| crystal | method | remark | result |
|---|---|---|---|
| monoclinic Sb₂AsS₂ (201̄) on a tetragonal TlInSe₂ (211) substrate | r²SCAN+rVV10 | - | interfacial work of separation 0.403 J m⁻²; shortest nearest-neighbour distance across the interface 2.79 Å; potential step due to the interface dipole -0.313 eV |
| rhombohedral AgScO₂ (112̄0) on a TiO₂ (100) [P4₂/mnm] substrate | r²SCAN+rVV10 | - | interfacial work of separation 1.14 J m⁻²; shortest nearest-neighbour distance across the interface 1.87 Å; potential step due to the interface dipole -2.13 eV |
| Fm-3m Au(111) on I4/mcm Ta2Ni(101), fit 2 | r²SCAN+rVV10 | - | interfacial work of separation 3.94 J m⁻²; shortest nearest-neighbour distance across the interface 2.46 Å; contact potential difference 0.952 eV |
| P63/mmc BN(0001) on Fm-3m NaF(100) | r²SCAN+rVV10 | - | interfacial work of separation 0.288 J m⁻²; shortest nearest-neighbour distance across the interface 2.99 Å; potential step due to the interface dipole 0.0404 eV |
| W (110)/Ti-terminated 211 MAX-type Ti₂AlN (0001) | r²SCAN+rVV10 | - | interfacial work of separation 6.26 J m⁻²; adhesion work (no more than twice the surface energy of the metal) 6.26 J m⁻²; equilibrium wetting angle θeq 53.2 deg; film–substrate separation 2.33 Å |
| hcp Tl (101̄0) on a hexagonal WC (112̄0) substrate, lattice match 3 | r²SCAN+rVV10 | - | interfacial work of separation 1.95 J m⁻²; shortest nearest-neighbour distance across the interface 2.53 Å; contact potential difference -1.12 eV |
| tetragonal LaOBr (001) on a cubic Si (100) substrate | r²SCAN+rVV10 | - | interfacial work of separation 0.521 J m⁻²; shortest nearest-neighbour distance across the interface 2.57 Å; potential step due to the interface dipole -0.503 eV |
| cubic LaMg (100) on a monoclinic InGa₃N₄ (010) [wurtzite (11-20)] substrate | r²SCAN+rVV10 | this method failed a lab check: work of separation | interfacial work of separation 3.12 J m⁻² |
| tetragonal InGaSb₂ (100) [zincblende (110)] on a tetragonal Cu₂HgSiTe₄ (103) substrate, lattice match 3 | r²SCAN+rVV10 | - | interfacial work of separation 0.538 J m⁻²; shortest nearest-neighbour distance across the interface 2.61 Å; potential step due to the interface dipole -0.287 eV |
| monoclinic Ta₂O₅ (100) on a rhombohedral MgPdF₆ (011̄2) substrate | r²SCAN+rVV10 | - | interfacial work of separation 0.561 J m⁻²; shortest nearest-neighbour distance across the interface 2.22 Å; potential step due to the interface dipole 0.0402 eV |
| fcc Pt (111) on a cubic TiPtGe (110) substrate, lattice match 2 | r²SCAN+rVV10 | this method failed a lab check: work of separation | interfacial work of separation 4.46 J m⁻² |
| cubic Ca₃SnO (100) on a hexagonal AlN (101̄0) substrate | r²SCAN+rVV10 | - | interfacial work of separation 1.65 J m⁻²; shortest nearest-neighbour distance across the interface 1.79 Å; potential step due to the interface dipole -1.36 eV |
| cubic TiRu (110) on a B2 TiTc (110) substrate | r²SCAN+rVV10 | - | interfacial work of separation 6.17 J m⁻²; shortest nearest-neighbour distance across the interface 2.61 Å; contact potential difference -0.0525 eV |
| cubic InP (110) on a hexagonal CuAlO₂ (101̄0) substrate, lattice match 2 | r²SCAN+rVV10 | - | interfacial work of separation 0.667 J m⁻²; shortest nearest-neighbour distance across the interface 2.15 Å; potential step due to the interface dipole 0.523 eV |
| tetragonal Cs₂HgO₂ (001) on a hexagonal WSe₂ (0001) substrate | r²SCAN+rVV10 | - | interfacial work of separation 0.228 J m⁻²; shortest nearest-neighbour distance across the interface 3.69 Å; potential step due to the interface dipole -1.25 eV |
| tetragonal SrWO₄ (101) on an orthorhombic SrCaSn (101) substrate | r²SCAN+rVV10 | - | interfacial work of separation 1.19 J m⁻²; shortest nearest-neighbour distance across the interface 2.48 Å; potential step due to the interface dipole -1.74 eV |